Calculated properties

| Crystal | Symmetry | Functional | Remark | min. optical phonon freq. at Γ (imag. as negative) [1/cm] |
|---|---|---|---|---|
| tetragonal Rh4NiIn5 | P4/mmm | PBEsol | - | 52.56 |
| rhombohedral MgScPd4Sn2 | R-3m | PBEsol | - | 57.66 |
| Ga6Te3SeS2 | Cm | rVV10 | - | 43.45 |
| BaFeP | P4/nmm | PET-OMat-S (machine-learned potential) | - | 62.46 |
| monoclinic Ba3IrO6 | C2/m | MACE-MPA-0 (machine-learned potential) | not the ground state | 65.92 |
| V7W6 | R-3m | PET-OMat-S (machine-learned potential) | - | 75.46 |
| tetragonal FePd2Ni5 | I4/mmm | r²SCAN | - | 122.9 |
| MgIr2O6 | P42/mnm | PBEsol | - | 103.3 |
| monoclinic Mo2S3Te | P2/m | PET-OMat-S+D3(BJ) (machine-learned potential) | - | 21.99 |
| orthorhombic CaZn2AlSi | Imm2 | PET-OMat-S (machine-learned potential) | - | 103.7 |
| monoclinic Ti6N5 | C2/m | PET-MAD-S 1.6 (machine-learned potential) | - | 223.6 |
| rhombohedral IrAlF6 | R-3 | PET-MAD-S 1.6 (machine-learned potential) | - | 165.2 |
| cubic BaPtGa | P213 | PET-OMat-S (machine-learned potential) | - | 38.02 |
| trigonal Ti3MoAl2 | P-3m1 | MACE-MPA-0 (machine-learned potential) | - | 131.3 |
| CaLaAsSe | R3m | SevenNet-l3i5 (machine-learned potential) | - | 90.48 |
| monoclinic BaGaSnSb3 | P21/m | PBEsol | - | 30.89 |
| tetragonal CaLa4Ag5 | P4/mmm | PBEsol | - | 29.65 |
| tetragonal VPt4 | I4/m | MEAM (force field) | - | 117.6 |
| tetragonal Ta5Mo4Co | P4/mmm | EAM (force field) | - | 51.23 |
| HfTi2O | Cmmm | PBEsol | - | 155.9 |
| Mn2CoNi | I-4m2 | MEAM (force field) | - | 179.9 |
| CaYAgS3 | P21/m | PBEsol | - | 49.17 |
| tetragonal ScPtAg | P4/nmm | PBEsol | - | 57.45 |
| rhombohedral Si4C3Sn | R3m | PBEsol | - | 92.93 |